{"compound": "Si", "system": "complex of a substitutional Ge impurity and a substitutional N impurity, charge 0, spin 1/2, about C3v symmetry, nucleus: Si with 4 Si at 2.35 to 2.36 Å, 5.86 Å from the atom with the most spin, mean of 3 alike", "method": "DD-PBE0 on HSE06 geometries", "remark": "sensitive to the k-mesh; the isotropic part lacks core polarization", "isotropic ²⁹Si hyperfine coupling a [MHz]": -19.5, "axial ²⁹Si hyperfine coupling b (A∥ = a + 2b) [MHz]": -2.07}